First-principles data

GGA-PBEsol predicts that monoclinic PbO2 [C2/m, #12] has a DOS within ~0.2 eV of EF of 0.138 states/eV per atom.

optB88-vdW predicts that cubic Nb [Im-3m, #229] has a DOS within ~0.2 eV of EF of 1.626 states/eV per atom and an average band velocity magnitude at EF of 5.363 10⁵ m/s.

MS-PBEl predicts that hexagonal CdTi4SiC2 [P-6m2, #187] has a DOS within ~0.2 eV of EF of 0.404 states/eV per atom.

MS-B86bl gives rhombohedral TiZnH6 [R-3m, #166] a DOS within ~0.2 eV of EF of 0.286 states/eV per atom.